Simulation summary

We ran r2SCAN+rVV10 on vacancy-compensated Sr-doped Pca2₁ Hf0.5Zr0.5O2, Sr on 6.25% of cation sites and vacancies on 3.12% of O sites (on a (111) polar-phase template at +2% epitaxial strain, in its own energetically favored orientation, one Hf15Zr15Sr2O62 quasirandom configuration) (remark: not checked against measurements; the best-oriented polar phase is strongly distorted) and found that its energy referenced to the polar Pca21 film is -4.5 meV per formula unit.

We ran LDA on monoclinic HfO2, space group P21/c, with La on 6.25% and Nb on 6.25% of cation sites (on a (001) polar-phase template at 0% epitaxial strain, in its own energetically favored orientation, one Hf28La2Nb2O64 quasirandom configuration) (remark: not checked against measurements) and found that its energy referenced to the polar Pca21 film is -22.6 meV per formula unit.

When tetragonal (P42/nmc) Hf0.5Zr0.5O2 with Zn on 3.12% of the cation sites and compensating vacancies on 1.56% of the O sites (clamped to the polar phase's (001) plane at +2% biaxial strain, in its own lowest orientation, one quasi-random Zr16Hf15ZnO63 cell) is calculated with LDA (remark: the same calculation in r2SCAN+rVV10 missed its lab check; the tetragonal cell is distorted, and is tetragonal only on average), the energy referenced to the polar Pca21 film is 35.8 meV per formula unit.

When vacancy-compensated Er-doped Hf0.5Zr0.5O2 (monoclinic, P21/c) with 6.25% Er on cation sites and 1.56% vacancies on O sites (on a (001) polar-phase template at -2% epitaxial strain, in its own energetically favored orientation, one Hf15Zr15Er2O63 quasirandom configuration) is calculated with PBEsol (remark: not checked against measurements), the energy referenced to the polar Pca21 film is -30.5 meV per formula unit.

We ran LDA on monoclinic Hf0.5Zr0.5O2, space group P21/c, with La on 6.25% and Ta on 6.25% of cation sites (on a (001) polar-phase template at -2% epitaxial strain, in its own energetically favored orientation, one Hf14Zr14La2Ta2O64 quasirandom configuration) (remark: not checked against measurements) and found that its energy referenced to the polar Pca21 film is -9.5 meV per formula unit.

We ran r2SCAN+rVV10 on defective monoclinic ZrO2 (P21/c) containing non-charge-compensated O vacancies, 1.56% of O sites (epitaxially constrained to the polar phase's -2% biaxially strained (001) plane, in its own most stable orientation, Zr32O63 cell) (remark: not checked against measurements) and found that its energy referenced to the polar Pca21 film is -20.8 meV per formula unit.

When Y:Hf0.5Zr0.5O2 in the antipolar Pbca phase, 12.5 cation% Y, with compensating V_O on 3.12% of O sites (on a (111) polar-phase template at 0% epitaxial strain, in its own energetically favored orientation, one Hf14Zr14Y4O62 quasirandom configuration) is calculated with PBEsol (remark: not checked against measurements), the energy referenced to the polar Pca21 film is -1.5 meV per formula unit.

We ran r2SCAN on polar orthorhombic (Pca21) Hf0.5Zr0.5O2 with Sr on 3.12% of the cation sites and compensating vacancies on 1.56% of the O sites (clamped to the polar phase's (111) plane at +3% biaxial strain, in its own lowest orientation, one quasi-random Zr16Hf15SrO63 cell) (remark: not checked against measurements) and found that its energy referenced to the polar Pca21 film is 0.0 meV per formula unit.